ordered Zr0.5Ti0.5O2 (C2); rigid-ion Morse (force field); mean atomic volume: 26.2 Å^3/atom
In3Au3Co2 (P3m1), +1.5% uniaxial strain along [0001]; DFT (LDA); density of states within about 0.2 eV of the Fermi energy: 0.527 states/eV per atom; near-E_F spin polarization: -18.90 %; maximum spin magnetic moment on a single atom: 1.534 Bohr magnetons; axial stress under uniaxial loading (tensile positive): 0.167 GPa
B2NP (P-6m2); GFN1-xTB (tight binding) (remark: doubtful: it relaxed to a cell whose proportions differ from the given one's by over 8%); mean atomic volume: 11.7 Å^3/atom
ordered Hf0.25Zr0.75O2 (Cmmm); DFT (PBE) (remark: doubtful: it includes the strain energy of another functional's geometry); formation energy from the elements: -3.41 eV atom⁻¹
VTaC2 (P-6m2), at 3 GPa; DFT (LDA); computed band gap: 0.00 eV
hexagonal BN, +2% uniaxial strain along [11-20]; GFN1-xTB (tight binding); CBM effective mass: 0.72 m_0
LiVO2 (R-3m), -3% uniaxial strain along [0001]; PET-OMAD-S (machine-learned potential) (remark: without LO-TO splitting); highest optical phonon frequency at Γ: 613 cm-1
Ge3SSe2 (P-3m1); DFT (PBEsol); mean atomic volume: 20.7 Å^3/atom